{"formula": "the aqueous cleavage of the Si-O bond of Si(OSiH3)2(SiH3)-OSiH3 (a cluster model of silicon's native oxide) by OH⁻", "case": "3 further explicit waters, etchant at 1 mol/L, associative path", "xc": "LC-ωPBE-D3(BJ)/SMD//B3LYP-D4", "remark": "this method missed its lab check; the change with temperature is unreliable", "log10 of the pseudo-first-order Eyring rate constant per bond in s⁻¹ at 80 °C and 1 mol/L etchant": 3.5}
{"formula": "the aqueous oxidation of the Si-Si bond of SiF3-Si(SiH3)3 (a cluster model of silicon) by HO2⁻", "case": "3 further explicit waters, etchant at 1 mol/L, multistep oxidation", "xc": "LC-ωPBE-D3(BJ)/SMD//B3LYP-D4", "remark": "this method missed its lab check; the change with temperature is unreliable", "log10 of the pseudo-first-order Eyring rate constant per bond in s⁻¹ at 80 °C and 1 mol/L etchant": 5.1}
{"formula": "Si–Si bond cleavage in the silicon cluster model SiH₂(SiH₃)-SiH₃ by OH⁻ in the presence of N(CH₃)₄⁺ in aqueous solution", "case": "3 further explicit waters, etchant at 1 mol/L, its parts already together, associative path", "xc": "ωB97M-V/C-PCM//B3LYP-D4", "remark": "this method missed its lab check; the change with temperature is unreliable", "log₁₀(k_TST/s⁻¹) per bond (80 °C, [preassociated etchant] = 1 M)": 5.6}
{"formula": "cleavage of the Si–O bond in Si(OH)₃-OH by aqueous HF", "case": "2 further explicit waters, etchant at 1 mol/L, associative path", "xc": "PBE0-D3(BJ)/SMD//B3LYP-D4", "remark": "this method missed its lab check; the change with temperature is unreliable", "log10 of the pseudo-first-order Eyring rate constant per bond in s⁻¹ at 80 °C and 1 mol/L etchant": 1.4}
{"formula": "the aqueous cleavage of the B-O bond of B(OH)F-OSi(OH)3 (a cluster model of borosilicate glass) by acid hydrolysis with H3O⁺", "case": "3 further explicit waters, etchant at 1 mol/L, associative path", "xc": "ωB97M-V/C-PCM//B3LYP-D4", "remark": "this method missed its lab check; the change with temperature is unreliable; probably too high, as the hydronium must stay beside the bond", "log10 of the pseudo-first-order Eyring rate constant per bond in s⁻¹ at 80 °C and 1 mol/L etchant": 1.4, "log10 of the pseudo-first-order Eyring rate constant per bond in s⁻¹ at 160 °C and 1 mol/L etchant": 1.4}
{"formula": "HF-assisted Si-O hydrolysis step in aqueous etching of SiO₂ (modeled by the Si(OH)₃-OSiH₃ cluster)", "case": "3 further explicit waters, etchant at 1 mol/L, associative path", "xc": "r2SCAN-D4/SMD//B3LYP-D4", "remark": "this method missed its lab check; the change with temperature is unreliable", "log10 of the pseudo-first-order Eyring rate constant per bond in s⁻¹ at 80 °C and 1 mol/L etchant": -0.1}
{"formula": "aqueous-phase hydrolysis of the Ti-O linkage by H₃O⁺ in the TiF₃-OTi(OH)₃ cluster representing TiO₂", "case": "3 further explicit waters, etchant at 1 mol/L, hydrolysis", "xc": "r2SCAN-D4/SMD//B3LYP-D4", "remark": "this method missed its lab check; the change with temperature is unreliable; probably too high, as the hydronium must stay beside the bond; the metal has fewer neighbors than in many solids, so may react far more easily than its film; the metal may hold too few waters; ωB97M-V's barriers on metals are below measured ones; forms with a further bridge, which can be much lower, were left out", "log10 of the pseudo-first-order Eyring rate constant per bond in s⁻¹ at 80 °C and 1 mol/L etchant": 4.9, "log10 of the pseudo-first-order Eyring rate constant per bond in s⁻¹ at 160 °C and 1 mol/L etchant": 5.0}
{"formula": "Si-O scission by HO₂⁻(aq) (no O-O scission in the anion, SiO₂ modeled as the cluster SiF₃-OSi(OH)₃)", "case": "3 further explicit waters, etchant at 1 mol/L, associative path", "xc": "PBE0-D3(BJ)/SMD//B3LYP-D4", "remark": "this method missed its lab check; the change with temperature is unreliable", "log10 of the pseudo-first-order Eyring rate constant per bond in s⁻¹ at 80 °C and 1 mol/L etchant": 3.7}
{"formula": "Si-Ge bond oxidation in an aqueous medium with HO₂⁻ as the oxidant (SiGe represented by a SiH(OH)₂-GeH₃ cluster)", "case": "3 further explicit waters, etchant at 1 mol/L, multistep oxidation", "xc": "ωB97M-V/C-PCM//B3LYP-D4", "remark": "this method missed its lab check; the change with temperature is unreliable; ωB97M-V's barriers for Ge and SiGe are far above those from measured etch rates", "log10 of the pseudo-first-order Eyring rate constant per bond in s⁻¹ at 80 °C and 1 mol/L etchant": 8.4}
{"formula": "Si-O bond scission in Si(OSiH₃)₂(CH₃)-OSiH₃ (low-k SiCOH cluster model) by aqueous OH⁻ in the presence of N(CH₃)₄⁺", "case": "3 further explicit waters, etchant at 1 mol/L, its parts already together, associative path", "xc": "ωB97M-V/C-PCM//B3LYP-D4", "remark": "this method missed its lab check; the change with temperature is unreliable", "log₁₀(k_TST/s⁻¹) per bond (80 °C, [preassociated etchant] = 1 M)": 3.4}
{"formula": "aqueous cleavage of the Si-O bond of Si(C2H5)(OH)2-OSiH3 (a cluster model of a low-k film or a silane's monolayer) by H3PO4", "case": "3 further explicit waters, etchant at 1 mol/L, associative path", "xc": "LC-ωPBE-D3(BJ)/SMD//B3LYP-D4", "remark": "this method missed its lab check; the change with temperature is unreliable", "log10 of the pseudo-first-order Eyring rate constant per bond in s⁻¹ at 80 °C and 1 mol/L etchant": -0.2, "log10 of the pseudo-first-order Eyring rate constant per bond in s⁻¹ at 160 °C and 1 mol/L etchant": 0.3}
{"formula": "aqueous Si–Si bond cleavage in Si(SiH₃)(OH)₂-SiH₃ (a cluster model of silicon) by H2O with the assistance of NH₃", "case": "3 further explicit waters, etchant at 1 mol/L, associative path", "xc": "ωB97M-V/C-PCM//B3LYP-D4", "remark": "this method missed its lab check; the change with temperature is unreliable", "log10 of the pseudo-first-order Eyring rate constant per bond in s⁻¹ at 80 °C and 1 mol/L etchant": 3.2}
{"formula": "aqueous cleavage of the Ge-N bond of Ge(OH)3-NHGeH3 (a cluster model of germanium oxynitride) by HF", "case": "3 further explicit waters, etchant at 1 mol/L, associative path", "xc": "LC-ωPBE-D3(BJ)/SMD//B3LYP-D4", "remark": "this method missed its lab check; the change with temperature is unreliable", "log10 of the pseudo-first-order Eyring rate constant per bond in s⁻¹ at 80 °C and 1 mol/L etchant": 6.6}
{"formula": "the aqueous cleavage of the Si-N bond of Si(NH2)2(OH)-NH2 (a cluster model of silicon nitride) by HF with H3O⁺", "case": "3 further explicit waters, etchant at 1 mol/L, its parts already together, associative path", "xc": "DLPNO-CCSD(T)/CBS//B3LYP-D4 plus ωB97M-V/SMD solvation", "remark": "this method missed its lab check; the change with temperature is unreliable; another path, with a much lower barrier, may be taken instead; ωB97M-V's Si-N barriers are far below those from measured etch rates", "log₁₀(k_TST/s⁻¹) per bond (80 °C, [preassociated etchant] = 1 M)": 5.7}
{"formula": "the aqueous cleavage of the Ta-O bond of TaO(OH)2-OTaO(OH)2 (a cluster model of Ta2O5) by HCl", "case": "3 further explicit waters, etchant at 1 mol/L, its parts already together, a path on which the metal first binds the new group", "xc": "PBE0-D3(BJ)/SMD//B3LYP-D4", "remark": "this method missed its lab check; the change with temperature is unreliable; rough, as its top isn't a saddle; the metal has fewer neighbors than in many solids, so may react far more easily than its film; the metal may hold too few waters; ωB97M-V's barriers on metals are below measured ones; forms with a further bridge, which can be much lower, were left out", "log₁₀(k_TST/s⁻¹) per bond (80 °C, [preassociated etchant] = 1 M)": 6.9}
{"formula": "aqueous oxidation of the Si-Si bond of SiF-Si under the dimer of a nine-atom cage cut from Si(100) and capped with H (a cluster model of silicon) by H2O2", "case": "3 further explicit waters, etchant at 1 mol/L, multistep oxidation", "xc": "PBE0-D3(BJ)/SMD//B3LYP-D4", "remark": "this method missed its lab check; the change with temperature is unreliable", "log10 of the pseudo-first-order Eyring rate constant per bond in s⁻¹ at 80 °C and 1 mol/L etchant": 0.8}